Simulation summary

compound	space group	case	theory	remark	initial-state S 2p core-level binding-energy shift relative to the perfect crystal, averaged over 2 atoms 4.0 Å from the defect center [eV]	initial-state Mo 3d core-level binding-energy shift relative to the perfect crystal, averaged over 2 atoms 4.1 Å from the defect center [eV]
2H-MoS2	P63/mmc	O on S's site next to Ta on Mo's site, 2H polytype, at the measured lattice, charge -1	DFT (r2SCAN)	such values missed their lab check, which had only other elements	-0.39	-0.49